Calculated properties

* germanium, substitutional Y, at the measured lattice, charge 0, spin 1/2, about C3v symmetry, nucleus: Ge with 4 Ge at 2.46 to 2.52 Å, 2.52 Å from the atom with the most spin, mean of 3 alike: DD-PBE0 on HSE06 geometries (remark: this charge is never the stable one; probably depends on the cell's size; sensitive to the k-mesh) ∫(ρ↑ − ρ↓) dV over the atom's Voronoi cell 0.030 electrons
* niobium(IV) carbide (Fm-3m, No. 225), Ag-for-Nb substitution: PBEsol on r2SCAN geometries (remark: not checked against measurements; the ideal crystal is unstable in this method) heat of solution of silver (references: bulk Ag and bulk Nb) 6.01 eV
* amorphous gallium zinc oxide with an atomic Ga:Zn ratio of 1:2, Ga atom (bonded to 5 O; to 4 O without the defect; 3.66 Å from the defect) at an O vacancy (charge 0; the missing O was bonded to 1 Ga and 2 Zn; nearest metals Zn at 1.3 Å, Ga at 1.6 Å, Zn at 1.7 Å, Zn at 3.4 Å and Ga at 3.5 Å): HSE06 on r2SCAN geometries (remark: such values missed their lab check; a learned potential made the glass) quadrupole interaction constant C_Q of the ⁷¹Ga nucleus 16.0 MHz
* gaseous AlC12H25N2 in the saturated vapor over solid Al2(C8H15N2)2(Et)4 (C8H15N2 has SMILES CCC(C)N=C1CCC[N-]1), molecular crystal, space group P21/c, 2 formula units per primitive cell: r2SCAN+rVV10//rev-vdW-DF2 (remark: the same calculation in rev-vdW-DF2 missed its lab check on differences between like compounds; melting and decomposition are ignored) mol. frac. at temp. where VP is 1 Torr 1
* monoclinic hafnium dioxide, defect pair of an O vacancy and a Nb-for-Hf substitution, charge -1, spin 1, on the O site with 4 Hf at a mean 2.20 Å, about C1 symmetry, nucleus: O with 3 Hf at 2.14 to 2.17 Å and 1 Nb at 2.24 Å, 2.24 Å from the atom with the most spin: r2SCAN on HSE06 geometries (remark: the sign means little, as η is near 1) ¹⁷O C_Q 0.56 MHz
* gaseous VO, name: vanadium monoxide: binary-encounter-Bethe (BEB) theory on G0W0 levels//ωB97X-D3(BJ) (remark: not checked against measurements) σ_max (total electron-impact ionization) 6.26 Å², peak position of the electron-impact ionization cross section 80 eV
* uncovered GaN(10-10), band of the Hf-Cl stretch of Cl bonded to Hf (one mode per cell) at the reacting site after the step HfCl4 → HfCl3* + Cl*, slab model with a cell area of 1.0 nm²: PBEsol (remark: not checked against measurements; the product may have lower forms; less sure, as it couples to atoms that were held) integrated IR absorption intensity per cell, polarised along the surface normal 22 km/mol
* the transition state of the gas-phase ligand exchange Mo(CH2CHCH2)Cp(CO)2 + AlH(CH3)2 → MoHCp(CO)2 + Al(CH2CHCH2)(CH3)2, singlet path, step 2 of 2: ωB97X-D3(BJ) Al–C separation for the bond created by the reaction 2.00 angstrom, Mayer bond order for the aluminum–carbon bond established in the course of the reaction 1.08